{"compound": "NiCo2Ta", "system": "(0001) film, about 12 Å thick (on the ordered crystal's own axes), with Ir for the outermost Co", "method": "DFT-r2SCAN", "total magnetic moment per atom [μB/atom]": 0.21}